DFT results

1. ATO-type SiO2 at 390 K and 4 bar, 20% Xe in Kr: VASP (PBE-TS) selectivity α 9.72